DFT results

compound	space group	method	states at the Fermi level [per eV per atom]
RhRuScGe	F-43m, cubic	DFT (r2SCAN)	0.10
OsYbF<sub>6</sub>	Fm-3m, cubic	DFT (r2SCAN)	0.76
La7Pd3	P63mc	DFT (r2SCAN)	1.04
AgMo6Se6	C2/m	r²SCAN+rVV10	0.33
RbK2C2O6	R-3m	DFT (r2SCAN)	0.51
CuSrAs<sub>2</sub>	I4/mmm, tetragonal	DFT (r2SCAN)	0.51
GaAu<sub>4</sub>Ca<sub>5</sub>	P4/mmm, tetragonal	DFT (r2SCAN)	0.58
Zr2TiC3	P-3m1	DFT (r2SCAN)	0.13
Ga<sub>2</sub>Pd<sub>2</sub>Ce	P4/nmm, tetragonal	DFT (r2SCAN)	0.73
Zr4PdCu3	Pmm2	DFT (r2SCAN)	0.73
Pd<sub>9</sub>ScY<sub>2</sub>	P4/mmm, tetragonal	DFT (r2SCAN)	0.42
Zn<sub>3</sub>Cu<sub>2</sub>Rh	Cmmm, orthorhombic	DFT (r2SCAN)	0.33
Rh<sub>4</sub>ZrCa<sub>3</sub>	P4/mmm, tetragonal	DFT (r2SCAN)	0.38
Ga<sub>2</sub>AgSc	Cmcm, orthorhombic	DFT (r2SCAN)	0.39
AuIr<sub>2</sub>RuLa<sub>6</sub>	R3, rhombohedral	DFT (r2SCAN)	0.66
Zn<sub>3</sub>PtNi	C2/c, monoclinic	DFT (r2SCAN)	0.28
UB<sub>2</sub>C	R-3m, rhombohedral	DFT (r2SCAN)	0.27
LiMgPd2In2	P-3m1	DFT (r2SCAN)	0.25
Ru5ZnAl6	Immm	DFT (r2SCAN)	0.22
InSrBa<sub>2</sub>	P4mm, tetragonal	DFT (r2SCAN)	0.37
SnSc<sub>8</sub>	I4/mmm, tetragonal	DFT (r2SCAN)	1.19
Ir<sub>3</sub>Ru<sub>3</sub>Hf<sub>2</sub>	Pmmm, orthorhombic	DFT (r2SCAN)	1.07
Ru<sub>4</sub>Fe<sub>2</sub>Y<sub>3</sub>	P-1, triclinic	DFT (r2SCAN)	0.82
Ba3CaCu	Pm-3m	DFT (r2SCAN)	0.76
Ba3CaAu	Pm-3m	DFT (r2SCAN)	0.71
Mg2Ni2Ga	C2/c	DFT (r2SCAN)	0.33
Co<sub>3</sub>FeZr<sub>4</sub>	I4/mmm, tetragonal	DFT (r2SCAN)	0.52
CuRh<sub>6</sub>Fe	P4/mmm, tetragonal	DFT (r2SCAN)	1.00
VNi6Cu	P-6m2	DFT (r2SCAN)	0.80
AuTa<sub>2</sub>	I4/mmm, tetragonal	DFT (r2SCAN)	0.54
Zn<sub>2</sub>Ni<sub>2</sub>La<sub>3</sub>	C2/m, monoclinic	DFT (r2SCAN)	0.94
BiO<sub>2</sub>	I4/m, tetragonal	DFT (r2SCAN)	0.42